First-principles data

At the HSE level, the (110) surface of Co3Cu in P4/mmm (3.5 Å film) (remark: doubtful: it includes the strain energy of another functional's geometry) shows a surface formation energy of 1.7 J/m^2.
At the HSE level, MnNi2Cu(100) surface in I4/mmm (7.2 Å thick film) (remark: doubtful: it includes the strain energy of another functional's geometry) shows a surface formation energy of 1.6 J/m^2.
At the SG4 level, the (11-20) surface of CrMoCN in P-3m1 (4.1 Å film) (remark: doubtful: it includes the strain energy of another functional's geometry) shows a surface formation energy of 3.3 J/m^2.
At the HSE level, ReFeP(010) surface in Pnma (3.7 Å thick film) (remark: doubtful: it includes the strain energy of another functional's geometry) shows a surface formation energy of 1.3 J/m^2.
According to GGA-PBEsol, the (110) surface of TaW4Ir5 in P4/mmm (7.8 Å film) has a surface formation energy of 3.7 J/m^2.
According to r²SCAN-L, LuCu2Si2(100) surface in I4/mmm (7.7 Å thick film) (remark: doubtful: it includes the strain energy of another functional's geometry) has a surface formation energy of 1.7 J/m^2.
According to r²SCAN+rVV10, AuCoO2(11-20) surface in R-3m (7.2 Å thick film) has a surface formation energy of 1.7 J/m^2.
At the r²SCAN level, LaFeF6(001) surface in Fm-3m (12.8 Å thick film) shows a surface formation energy of 0.5 J/m^2.
According to HISS, Mg3Ru(100) surface in I4/mmm (8.2 Å thick film) (remark: doubtful: it includes the strain energy of another functional's geometry) has a surface formation energy of 1.0 J/m^2.
According to HSE, Hf3Co2NiSi3(11-20) surface in P3m1 (7.9 Å thick film) (remark: doubtful: it includes the strain energy of another functional's geometry) has a surface formation energy of 1.9 J/m^2.
According to HSE, PbO2(001) surface in Pnma (14.1 Å thick film) (remark: doubtful: it includes the strain energy of another functional's geometry) has a surface formation energy of 0.9 J/m^2.
At the DFT-LDA level, HfZrAsP(11-20) surface in R3m (5.5 Å thick film) (remark: doubtful: it includes the strain energy of another functional's geometry) shows a surface formation energy of 2.1 J/m^2.
According to MACE-MPA-0 (machine-learned potential), Y3Co2Sn3(010) surface in C2/m (8.6 Å thick film) has a surface formation energy of 1.3 J/m^2.
According to GGA-PBEsol, the (100) surface of U2Co2Al in P4/mbm (7.0 Å film) has a surface formation energy of 2.4 J/m^2.
At the r²SCAN level, SrAu6Ge(11-20) surface in R-3m (10.3 Å thick film) shows a surface formation energy of 0.8 J/m^2.
According to PET-OMAD-S (machine-learned potential), Zr4AuIn3(110) surface in P4/mmm (4.4 Å thick film) has a surface formation energy of 1.4 J/m^2.
At the vdW-DF2 level, Y5PdAl4(110) surface in P4/mmm (7.5 Å thick film) (remark: doubtful: it includes the strain energy of another functional's geometry) shows a surface formation energy of 1.0 J/m^2.
According to PET-MAD-S 1.6 (machine-learned potential), beta-Po(0001) surface (12.6 Å thick film) has a surface formation energy of 0.4 J/m^2.
According to GGA-PBEsol, MoRu4Al3(100) surface in I4/mmm (10.6 Å thick film) has a surface formation energy of 2.7 J/m^2.
At the SevenNet-l3i5 (machine-learned potential) level, NiCuAl(010) surface in Cmcm (5.9 Å thick film) shows a surface formation energy of 1.8 J/m^2.
According to GGA-PBEsol, RhCoP(100) surface in P4/nmm (19.2 Å thick film) has a surface formation energy of 2.3 J/m^2.
According to r²SCAN+SOC, V2WMo2(0001) surface in R-3m (4.4 Å thick film) has a surface formation energy of 3.1 J/m^2.
At the sX-LDA level, In2AsBi(110) surface in I-42d (4.6 Å thick film) (remark: doubtful: it includes the strain energy of another functional's geometry) shows a surface formation energy of 0.4 J/m^2.
At the r²SCAN level, Mg4ZnIn5(110) surface in P4/mmm (4.5 Å thick film) shows a surface formation energy of 0.6 J/m^2.
At the GGA-PBEsol level, the (110) surface of MgScAu2 in Fm-3m (9.3 Å film) shows a surface formation energy of 1.2 J/m^2.
According to r²SCAN, the (10-10) surface of YPdZn in P-62m (12.5 Å film) has a surface formation energy of 1.4 J/m^2.
According to r²SCAN+D4, Mg2ZnS2Se(100) surface in Cmc2_1 (11.9 Å thick film) has a surface formation energy of 0.7 J/m^2.
At the GGA-PBEsol level, ZrTiCoPd(110) surface in P4mm (8.3 Å thick film) shows a surface formation energy of 1.8 J/m^2.
According to PET-MAD-S 1.6 (machine-learned potential), 15R-ZnS(11-20) surface (3.8 Å thick film) has a surface formation energy of 0.4 J/m^2.
According to HSE, NbWSi2C4(11-20) surface in P3m1 (7.8 Å thick film) (remark: doubtful: it includes the strain energy of another functional's geometry) has a surface formation energy of 1.9 J/m^2.
At the r²SCAN level, EuHgPb(10-10) surface in P6_3mc (8.6 Å thick film) (remark: doubtful: it includes the strain energy of another functional's geometry) shows a surface formation energy of 0.8 J/m^2.
According to HSE, CaAgF3(11-20) surface in R3c (8.9 Å thick film) has a surface formation energy of 0.4 J/m^2.